Calculated properties

PtPdTe2S2 (space group Pm) was studied in PBE+D3(BJ), where its cell volume per atom equals 19.9 A^3/atom.